Computed values

r²SCAN+rVV10 gives the band of the antisymmetric Hf-N stretch of N bonded to two C and Hf (mixed with the rock of CH3 bonded to C; one mode per cell) at the reacting site after the step Si-H* + Hf(NEtMe)4 → Si-Hf(NEtMe)3* + HNEtMe on Si0.5Ge0.5(100)-(2×1), with one H on each dimer atom (1.2 nm² cell) (remark: one random arrangement of the alloy; the product may have lower forms) a mean length of the bonds involved in the stretch of 2.007 Å, a Cartesian force constant of the bonded pair projected onto the bond axis of 20.1 eV/Å² and a contribution of the assigned motion to the band of 33 %.
rev-vdW-DF2 predicts that the band of the C-O stretch of CO bonded to Ru (mixed with the C-O stretch of CO bonded to W; 2 modes per cell) at the reacting site after the step W(CO)5* → W(CO)4* + CO* (earlier: W(CO)6 dissociates at its bond to CO) on pristine Ru(0001) (1.0 nm² surface cell) (remark: the product may have lower forms) has a mean length of the bonds involved in the stretch of 1.160 Å.